{"compound": "CrVTi4C4", "space_group": "C2/m, monoclinic", "system": "neutral chromium antisite on the titanium site (site 1 of 2), 30-atom supercell", "method": "LDA", "density of states within about 0.4 eV of the Fermi level [states/eV per atom]": 0.567}
{"compound": "ordered Hf0.5Ti0.5Se2", "space_group": "P-3m1, trigonal", "system": "neutral hydrogen in an interstitial position, 24-atom supercell", "method": "PBE+D3(BJ)", "remark": "doubtful", "density of states within about 0.4 eV of the Fermi level [states/eV per atom]": 0.281}